DFT results

We ran HSE06 hybrid DFT on the (110) MnSnGeO6 surface [P42nm] (top layer 2 O, then O, from the bulk band edges) and found that its electron affinity is 5.76 eV.

When the (001) Pd5SnAs surface [P4/mmm] (top layer half a plane of As, then 2 Pd) is calculated with r2SCAN meta-GGA, the tensile surface stress averaged over directions is 1.5 N/m.

We ran r2SCAN meta-GGA on a single V ↔ Zr site swap in Zr2V2C3 [C2/m] (charge: 0) and found that its energy to exchange two nearby atoms is 2.05 eV.

We ran r²SCAN with HSE06 band edges on a N_O center in Na2PdP2O7 [C2/c] (site 4e at 0 0.53 0.25) (remark: further charges may be stable) and found that its unpaired electrons (charge 0) is 1 and its unpaired electrons (charge -1) is 0.00.